InAl₃O₆ (space group Pna2₁) by DFT-r2SCAN → computed smallest valence-to-conduction band separation at the same k-point 4.13 eV
PbZrO₄ (space group P2/c) by DFT-HSE06 → computed smallest valence-to-conduction band separation at the same k-point 3.45 eV, computed E_g (with SOC) 3.31 eV
LiAs₃O₈ (space group P2/c) by r2SCAN+rVV10 → computed smallest valence-to-conduction band separation at the same k-point 1.15 eV
Sr4MgV3O13 (space group P21/m) by r2SCAN+U → computed smallest valence-to-conduction band separation at the same k-point 1.85 eV
CsRbAl₂Te₄ (space group C2/c) by DFT-HSE06 → computed smallest valence-to-conduction band separation at the same k-point 2.86 eV, computed E_g (with SOC) 2.78 eV
HgZn₁₁Ga₂Al₂S₁₆Cl₄ (space group P4̄) by DFT-HSE06 → computed smallest valence-to-conduction band separation at the same k-point 2.88 eV, computed E_g (with SOC) 2.88 eV
J-phase Y₄Si₂O₇N₂ by DFT-HSE06 → computed smallest valence-to-conduction band separation at the same k-point 5.03 eV
Al₃SbTe₃ (space group Pna2₁) by DFT-HSE06 → computed smallest valence-to-conduction band separation at the same k-point 2.14 eV, computed E_g (with SOC) 1.78 eV